Computed values

compound & symmetry & case & functional & remark & result \\
\hline
w-aluminum nitride & - & oxygen-silicon pair (O_N–Si_Al), charge +1, spin 1/2, about Cs symmetry, nucleus: Al with 4 N at 1.87 to 1.92 Å, 3.02 Å from the atom with the most spin, mean of 2 alike & PBEsol on HSE06 geometries & this charge is never the stable one & ²⁷Al nuclear quadrupole coupling constant (NQCC) 4.17 MHz; Voronoi spin population of the atom 0.014 electrons \\
alpha-Al2O3 & R-3c & Cl on O's site next to Ga on Al's site, charge +2, spin 1/2, about C1 symmetry, nucleus: Al with 6 O at 1.81 to 2.02 Å, 1.86 Å from the atom with the most spin & r2SCAN on HSE06 geometries & the sign means little, as η is near 1 & ²⁷Al nuclear quadrupole coupling constant (NQCC) -3.22 MHz \\